Simulation summary

At the DFT (r2SCAN) level, the complex formed by platinum on a lattice site and gallium on a lattice site in silicon (ground-state configuration in each charge state) (remark: the spin is unsure) shows a defect relaxation volume in charge state -1 at E$_F$ = E$_{VBM}$ of 1.2 Å3, a defect relaxation volume in charge state -1 at E$_F$ = E$_{CBM}$ of 4.0 Å3, a minimum dE_f/dε over defect orientations for biaxial tensile strain in the (001) plane, q = -1, E$_F$ at the VBM of -88 meV/%, a largest (most positive) strain derivative of the formation energy among defect orientations, (001) biaxial tension, charge state -1, Fermi level at the valence band maximum of 31 meV/%, a minimum ∂E$_{form}$/∂ε over orientations, uniaxial tension along [110] with lateral relaxation, charge state -1, Fermi level at E$_v$ of -135 meV/% and an upper limit over orientations of the formation energy vs. tensile strain slope, uniaxial stress along [110], charge -1, Fermi energy at the valence band edge of 52 meV/%.
At the r2SCAN on HSE06 geometries level, the complex formed by sulfur substituting for oxygen and calcium substituting for hafnium in m-hafnia (charge -1, spin 1/2, on the O site with 3 Hf at a mean 2.08 Å, about C1 symmetry, nucleus: O with 2 Hf at 1.97 to 2.03 Å and 1 Ca at 2.22 Å, 3.11 Å from the atom with the most spin) (remark: this charge is never the stable one; in a test radical the isotropic part was over 25% off the all-electron value) shows an isotropic part of the ¹⁷O hyperfine tensor of -6.70 MHz and an anisotropic ¹⁷O hyperfine coupling constant b (A∥ = a + 2b) of -2.98 MHz.
At the HSE06-D3(BJ)//r2SCAN+rVV10 level, the etch step (*N)2(*NH)Si(SH) + HCl(g) → (*N)2(*NH)SiCl + H2S(g) (HCl replacing SH) on β-Si$_3$N$_4$(0001) with 6.0 × 10¹⁴ NH$_2$/cm² and 6.0 × 10¹⁴ NH/cm² (1.50 nm² surface cell) (remark: the saddle may be that of another motion) shows a calculated transition-state bandgap of the thin slab with surface states of 3.64 eV.
According to transition-state theory with Eckart tunneling on CCSD(T)//ωB97X-D3(BJ), the gas-phase protolysis Pt(CH3)Cl(CO)2 + HCl → PtCl2(CO)2 + CH4 (remark: the same calculation in ωB97M-V missed its lab check on rates; its basis overbinds saddles with such heavy atoms, so the barrier is probably too low) has a log10 of the high-pressure-limit rate constant (cm³ molecule⁻¹ s⁻¹) at 100 °C of -32.2, a log10 of the high-pressure-limit rate constant (cm³ molecule⁻¹ s⁻¹) at 200 °C of -28.2, a log10 of the high-pressure-limit rate constant (cm³ molecule⁻¹ s⁻¹) at 300 °C of -25.6 and a log10 of the high-pressure-limit rate constant (cm³ molecule⁻¹ s⁻¹) at 400 °C of -23.7.
At the hybrid DFT (HSE06) level, the complex formed by lithium substituting for gallium and calcium substituting for gallium in gallium(III) nitride (charge -2, spin 1/2, about Cs symmetry, nucleus: N with 2 Ga at 1.90 Å, 1 Li at 2.07 Å and 1 Ca at 2.19 Å, with the most spin) shows a spin-up minus spin-down p occupation in the atom's PAW sphere of 0.538 electrons.
At the LDA on r2SCAN+rVV10 geometries level, the short-circuited TiN(111)/Pca2_1-HfO$_2$(001)/TiN(111) heterostructure with each electrode terminated by its Ti plane (8 cation planes thick, rock-salt TiN strained to fit the film, abrupt single-domain model, polarization counted from cubic fluorite, with 1 O added for each outermost cation at its top interface, polarized away from the top interface) (remark: not checked against measurements) shows a Δ(E$_{CBM}$ − E$_F$) at the top interface relative to the stoichiometric termination of 0.39 eV.
According to DD-RSH-CAM, silicon substituting for aluminum in luzonite-type Ga$_3$AlAs$_4$ (ordered phase of the alloy) (remark: this method missed its lab check) has a maximum stable charge state, q$_{max}$ of 1 e and a lowest stable defect charge state of 0.00 e.
According to r2SCAN ΔSCF on r2SCAN+rVV10 geometries, a surface W atom (bonded to 10 W, and to In of the adsorbate; level with the adsorbate-free surface's top heavy atom; one of 3 alike) beside reacted InCl3 (split into In (on W) and 3 × Cl (on W)) on bare W(110) (coverage 0.88 per nm²) (remark: its lab check passed, but had no case like this; other products may be lower) has a W 4f7/2 core-level binding energy (CLBE, Fermi-level reference, aligned to one measured peak) of 31.00 eV, a W 4f7/2 relative binding energy (substrate line set to zero) of -0.39 eV, an initial-state contribution to the W 4f7/2 core-level shift relative to the substrate peak of -0.27 eV and a core-hole screening contribution to the W 4f7/2 BE shift relative to the substrate signal of -0.12 eV.
At the HSE06 on r2SCAN geometries level, an In atom (bonded to 5 O; 3.61 Å from the defect) at an O vacancy (charge 0; the missing O was bonded to 4 In; nearest metals In at 1.9 Å, In at 2.0 Å, In at 2.4 Å, In at 2.5 Å and In at 3.6 Å) in amorphous-phase In$_2$O$_3$ (remark: such values missed their lab check, which had only other elements; a learned potential made the glass; it may ionize in a larger cell) shows a C_Q(¹¹⁵In) of 216 MHz.
According to ωB97M-V//ωB97X-D3(BJ), the gas-phase ion-pair formation e⁻ + LaEt2(OH) → LaEt(OH)⁺ (rearranged) + C2H5⁻ + e⁻ (remark: not checked against measurements) has a thermochemical threshold E$_{th}$(0 K) of 7.57 eV.
According to PBEsol on r2SCAN geometries, sodium substituting for tantalum in ditantalum nitride (P$\bar{3}$1m) (remark: not checked against measurements) has a solution energy of Na relative to bulk Na and bulk Ta of 2.58 eV.
According to rev-vdW-DF2, the reaction AlH(CH3)2* → AlH(CH3)* + CH3* on Al/Sc-terminated Al3Sc(111) precovered with 8.6 CH3 per nm² (1.16 nm² cell) (remark: this method missed its lab check on clean surfaces' barriers) has a forward activation barrier from the adsorbed reactant of 1.50 eV and a saddle-point energy with respect to the gaseous reactant of 0.92 eV.
At the HSE06 on r2SCAN geometries level, an O atom (bonded to 2 Ga and 2 Zn at 1.88 to 2.23 Å) in a-In–Ga–Zn–O with cation ratio In:Ga:Zn = 1:2:1 (undefected host, quenched structure no. 6) (remark: such values missed their lab check; a learned potential made the glass) shows a C_Q (e²qQ/h) of ¹⁷O of 4.03 MHz.
At the ωB97M-V/SMD//B3LYP-D4 level, Si-Si bond oxidation by HOCl in water (silicon cluster model Si(SiH$_3$)(OH)$_2$-SiH$_3$) (etchant conc. 1 M, single-step oxidation, 3 added explicit H₂O) (remark: this method missed its lab check) shows a ΔE$_{elec}$ of the reactant complex vs. separated reactants of -37.0 kJ/mol, an electronic energy of the transition state relative to the separated reactants (2 Si-O bonds form, Si-Si breaks, O-Cl breaks and 2 H transfers) of 16.4 kJ/mol and a ΔE$_{elec}$ of the product complex vs. separated reactants of -534.5 kJ/mol.
According to transition-state theory with Eckart tunneling on ωB97M-V//ωB97X-D3(BJ), the gas-phase protolysis Rh(MeCp)(chd) + PH3 → Rh(PH2)(chd) + MeCpH (MeCpH: 1-methylcyclopentadiene, chd: 1,3-cyclohexadiene) (remark: this method missed its lab check on rates) has a log10 of the high-pressure-limit rate constant (cm³ molecule⁻¹ s⁻¹) at 100 °C of -32.9, a log10 of the high-pressure-limit rate constant (cm³ molecule⁻¹ s⁻¹) at 200 °C of -28.8, a log10 of the high-pressure-limit rate constant (cm³ molecule⁻¹ s⁻¹) at 300 °C of -26.1 and a log10 of the high-pressure-limit rate constant (cm³ molecule⁻¹ s⁻¹) at 400 °C of -24.2.
According to LC-ωPBE-D3(BJ)/SMD//B3LYP-D4, the aqueous cleavage of the Si-N bond of Si(NH2)(OH)2-NH2 (a cluster model of silicon nitride) by H3PO4 with H3O⁺ (3 further explicit waters, etchant at 1 mol/L, its parts already together, associative path) (remark: this method missed its lab check) has a G(reactant complex) − G(separated reactants) at 25 °C of -19.0 kJ/mol, a ΔG$_{TS1}$ relative to the sum of the isolated reactants (Si–O bond making, T = 25 °C) of -14.8 kJ/mol, a Gibbs free energy of the intermediate (adduct) relative to the separated reactants at 25 °C of -88.1 kJ/mol, a free energy of the second transition state (Si–N bond breaking and hydrogen transfer) with respect to the isolated reactants at 25 °C of -51.1 kJ/mol and a G$_{rel}$ of the product complex (25 °C, reference: infinitely separated reactants) of -133.5 kJ/mol.
At the DFT (r2SCAN) level, an O atom (bonded to 4 Zn; 3.71 Å from the defect) at interstitial H (charge -1; as H on metal; nearest metals Zn at 1.6 Å, Zn at 2.4 Å, Zn at 2.4 Å, Zn at 2.7 Å and Zn at 3.2 Å) in a-In-Zn-O (cation ratio In:Zn = 1:3) (remark: not checked against measurements; a learned potential made the glass; usually not the lowest form at this charge; includes a lasting rearrangement of the glass; without the cell's charged background, about 0.2 eV higher per unit of positive charge; with the core hole its sign may differ) shows an O 1s XPS binding energy shift (initial-state approximation) referenced to the mean of all O sites in the defect-free film of 0.18 eV and an initial-state O 1s core-level shift (CLS) from the same atom's binding energy in the pristine structure of -0.02 eV.
At the ωB97M-V//ωB97X-D3(BJ) level, the gas-phase dissociation Pd(NH2)(hfac)⁺ → Pd(NH2) + hfac⁺ (rearranged) (hfac: hexafluoroacetylacetonato) (remark: not checked against measurements) shows a reaction energy for dissociation at 0 K of 4.60 eV.
According to ωB97M-V//ωB97X-D3(BJ), Cl + Si(CH$_3$)$_4$ → HCl + Si(CH$_2$)(CH$_3$)$_3$ (abstraction, gas phase) has a ΔH$_{rxn}$ at 298 K of -6.4 kJ/mol, a reaction Gibbs energy Δ$_r$G at 100 °C and 1 bar of -26.5 kJ/mol, a reaction Gibbs energy Δ$_r$G at 200 °C and 1 bar of -31.7 kJ/mol, a reaction Gibbs energy Δ$_r$G at 300 °C and 1 bar of -36.9 kJ/mol and a reaction Gibbs energy Δ$_r$G at 400 °C and 1 bar of -42.0 kJ/mol.
According to DFT (r2SCAN), carbon in an interstitial position in aluminum nitride (Cs-symmetric defect, net charge +1) has a C–N bond length at the defect of 1.240 angstrom and a net μ$_{spin}$ of 1 Bohr magnetons.
At the DFT (r2SCAN) level, phosphorus at the coincidence-lattice interface of copper (111) with the titanium-terminated (111) face of TiN (0.66 nm² of interface per solute atom, surface cell ratio 4:3, relative rotation 30°, residual TiN strain -2.4% / -2.4%) (remark: not checked against measurements; an idealized interface, with no sites tried inside the TiN; the conductor would break within itself first) shows a free-surface segregation energy of a solute from a substitutional site in bulk Cu to the TiN fracture surface (negative if bound) of -2.12 eV.
According to HISS, the oxygen vacancy (V_O) close to the interface of ZnO(11$\bar{2}$0) with amorphous Al$_2$O$_3$ (2.3 Å into the ZnO from interface 1, total charge +2, reaction: H in the O vacancy + H on a nearby anion → the vacancy + H2) (remark: one path at one site in one model; the end was held apart, and is no minimum; the H2 is bound to the site; a doubtful saddle; no saddle lies above both ends; not checked against measurements) has an energy of the transition state relative to the final state of 0.00 eV.
At the RPBE//rev-vdW-DF2 level, CH$_3$NC(CH$_3$)NCH$_2$* + O* → CH$_3$NC(CH$_3$)NCH* + OH* on Cu(111) (remark: not checked against measurements) shows an energy change of the surface reaction, each species adsorbed on its own of 0.01 eV.
According to LAK on r2SCAN geometries, wurtzite CdSe (P6₃mc) in which 1.39% of the Cd sites hold In, a dopant density of 2.4×10²⁰ cm⁻³ (periodic dopant array, charge state q = 0, cell fixed to the undoped r2SCAN+rVV10 lattice, no SOC) (remark: not checked against measurements) has a M$_{rms}$·V$_{cell}$ for dopant scattering of electrons (q = 0.30 Å⁻¹, states 0.56 eV from E$_c$) of 250 eV Å³.